Calculated properties

r²SCAN-L gives Ta substituting for V (site 2 of 2) in V4InC2Sb (P-6m2) (1 in 16) (remark: doubtful: it includes the strain energy of another functional's geometry) a ΔE_sub of 0.0 eV.
PET-OMAD-S (machine-learned potential) gives a beryllium-on-germanium substitution in pyrite-type GeN2 (on 1 of 16 sublattice sites) a ΔE_sub of 0.6 eV.
MACE-MPA-0 (machine-learned potential) gives a gallium-on-gold substitution in tetragonal TiRhPtAu (I-4m2) (on 1 of 8 sublattice sites) a ΔE_sub of -1.3 eV.
HSE06 predicts that a palladium-on-copper substitution in tetragonal Pt2CuZn (P4/mmm) (on 1 of 8 sublattice sites) has a ΔE_sub of 0.5 eV.
SevenNet-0 (machine-learned potential) predicts that B substituting for Be in BeCN2 (I-42d) (1 in 12) has a ΔE_sub of 0.7 eV.
PBEsol gives an antimony-on-tungsten substitution (11-fold site) in monoclinic WAl4 (Cm) (on 1 of 6 sublattice sites) a ΔE_sub of 2.4 eV.
LDA gives a silver-on-zinc substitution in tetragonal SrZn2P2 (I4/mmm) (on 1 of 10 sublattice sites) (remark: doubtful: it includes the strain energy of another functional's geometry) a ΔE_sub of 0.6 eV.
PBEsol predicts that a sulfur-on-selenium substitution in tetragonal germanium(IV) selenide (GeSe2) (I-42d) (on 1 of 32 sublattice sites) has a ΔE_sub of -0.2 eV.